Computed values

Q: What does GFN1-xTB (tight binding) give for GaAl4SbAs4 (#44) (under 6 GPa)?
A: The average volume per atom is 21.2 Å3/atom.

Task: estimate the SCAN result for SnGe4C (#119) (under 3 GPa).
Answer: average volume per atom 20.0 Å3/atom